First-principles data

monoclinic LiSi2P5 [#12] was studied in r²SCAN+rVV10, where its density equals 2.23 g/cm³ and its cohesive energy equals 3.89 eV/atom.
orthorhombic Be(OH)F [#33] was studied in r²SCAN, where its density equals 2.28 g/cm³, its energy above competing phases equals -22 meV/atom and its cohesive energy equals 4.94 eV/atom.
As measured, SiS2 (Ibam) has a density of 2020 kg/m³ (298 K). Within vdW-DF-cx, orthorhombic silicon disulfide is found to have a density of 2.10 g/cm³ and an energy above competing phases of 10 meV/atom.
Within r²SCAN, Rb2TlLu3O6 [C2/m] is found to have a density of 8.49 g/cm³ and a cohesive energy of 5.61 eV/atom.
When AgScSe2 (orthorhombic, AgErSe2 type, P212121) is measured, the density is 5.33 g/cm³ (X-ray density). Within r²SCAN+rVV10, AgScSe2 [R-3m] is found to have a density of 5.94 g/cm³, an energy above competing phases of 38 meV/atom and a cohesive energy of 4.43 eV/atom.
tetragonal HfNbWMo3 [#99] was studied in r²SCAN, where its density equals 12.21 g/cm³, its energy above competing phases equals 46 meV/atom, its cohesive energy equals 6.37 eV/atom and its states at Fermi level equals 0.51 per eV per atom.
Within r²SCAN, rhombohedral Mg2TiSiO6 [#148] is found to have a density of 3.86 g/cm³, an energy above competing phases of 90 meV/atom and a cohesive energy of 6.05 eV/atom.
When HgSe (sphalerite, F-43m) is measured, the density is 8.25 g/cm³. cinnabar-type mercury selenide [#154] was studied in optB86b-vdW, where its density equals 8.79 g/cm³ and its energy above competing phases equals -119 meV/atom.
Within r²SCAN, tetragonal Sm2InGe2 [#127] is found to have a density of 7.80 g/cm³, an energy above competing phases of -19 meV/atom and a states at Fermi level of 0.41 per eV per atom.
Within r²SCAN, LiCoP [P4/nmm] is found to have a density of 4.10 g/cm³, a cohesive energy of 3.88 eV/atom and a states at Fermi level of 0.394 per eV per atom.
Within r²SCAN+rVV10, HfMoTe [P4/nmm] is found to have a density of 10.20 g/cm³, an energy above competing phases of 151 meV/atom, a cohesive energy of 5.48 eV/atom and a states at Fermi level of 0.26 per eV per atom.
hexagonal LiAg3 [#194] was studied in r²SCAN, where its density equals 8.26 g/cm³, its cohesive energy equals 2.66 eV/atom and its states at Fermi level equals 0.305 per eV per atom.